Calculations on a (11-20)-oriented surface of hafnium tungsten vanadium carbide (HfWVC3) (P3m1, No. 156) (7.8 Å film) with PBE yield a surface energy of 2.79 J/m^2.

Calculations on the (11-20) surface of Al4P3As (R3m) (5.9 Å film) with PET-MAD-S 1.6 (machine-learned potential) yield a surface energy of 1.00 J/m^2.

Calculations on a (11-20)-oriented surface of AlB2-type magnesium diboride (P6/mmm, No. 191) (6.2 Å film) with r2SCAN (remark: doubtful: it includes the strain energy of another functional's geometry) yield a surface energy of 2.48 J/m^2.

Calculations on a (11-20)-oriented surface of gallium aluminum phosphide (GaAlP2) (P3m1, No. 156) (7.6 Å film) with PET-OMAD-S+D3(BJ) (machine-learned potential) yield a surface energy of 1.15 J/m^2.

Calculations on a (001)-oriented surface of zirconium nitride (Zr2N) (P4_2/mnm, No. 136) (6.6 Å film) with PBEsol yield a surface energy of 2.44 J/m^2.

Calculations on the (110) surface of CoNi2Si6 (Immm) (6.2 Å film) with PBEsol yield a surface energy of 1.39 J/m^2.

With LDA, we obtain for a (11-20)-oriented surface of LiBSe2 (P3m1, No. 156) (5.3 Å film) a surface energy of 0.08 J/m^2.

With vdW-DF-C09, we obtain for a (110)-oriented surface of scandium vanadium silicide (ScVSi4) (F222, No. 22) (4.2 Å film) (remark: doubtful: it includes the strain energy of another functional's geometry) a surface energy of 1.79 J/m^2.

Calculations on a (100)-oriented surface of B19 PtTi (Pmma, No. 51) (6.9 Å film) with MEAM (force field) yield a surface energy of 2.52 J/m^2.

Calculations on the (11-20) surface of Cs4CdAsP (R3m) (12.4 Å film) with r2SCAN yield a surface energy of 0.22 J/m^2.

With PBEsol, we obtain for a (101)-oriented surface of Th-Ag compound Th2Ag (I4/mcm, No. 140) (4.5 Å film) a surface energy of 1.35 J/m^2.

With PET-OMat-S (machine-learned potential), we obtain for a (110)-oriented surface of niobium monophosphide (I4_1md, No. 109) (8.2 Å film) a surface energy of 2.14 J/m^2.